Calculated properties

When Zr7NiSi8 in Pm, monoclinic is calculated with DFT-r2SCAN, the enthalpy of formation is -0.79 eV per atom.